LDA gives wurtzite GaN with 25% Zn and 25% Ge on the cation sublattice (σ = 0, monodomain, single SQS configuration, Ga$_{24}$Zn$_{12}$Ge$_{12}$N$_{48}$) (remark: the same calculation in r2SCAN+rVV10 missed its lab check) a piezoelectric constant d33 of 2.6 pm/V, a piezoelectric constant d31 of -1.5 pm/V, a piezoelectric constant d15 of -3.4 pm/V and a piezoelectric constant d33,f of a clamped film (along c) of 1.88 pm/V.

r2SCAN+rVV10 predicts that polar orthorhombic (Pca21) ZrO2 with Ba on 6.25% of the cation sites and Nb on 12.5% of the cation sites (stress-free, one quasi-random Zr26Nb4Ba2O64 cell, single domain, axis 1 the long one and 3 along the polarization as counted from fluorite) (remark: not checked against measurements) has a piezoelectric constant d33 of -1.6 pm/V, a piezoelectric constant d31 of -5.6 pm/V, a piezoelectric constant d32 of -5.5 pm/V, a piezoelectric constant d15 of -4.7 pm/V, a piezoelectric constant d24 of 8.1 pm/V and a piezoelectric constant d33,f of a clamped film (along c) of -5.08 pm/V.

LDA predicts that Ce-doped wurtzite ZnO with Ce on 4.17% of cation sites and charge-compensating vacancies on 4.17% of cation sites (σ = 0, monodomain, single SQS configuration, Zn$_{44}$Ce$_2$O$_{48}$) (remark: the same calculation in r2SCAN+rVV10 missed its lab check) has a piezoelectric constant d33 of 11.0 pm/V, a piezoelectric constant d31 of -5.9 pm/V, a piezoelectric constant d15 of -14.4 pm/V and a piezoelectric constant d33,f of a clamped film (along c) of 5.17 pm/V.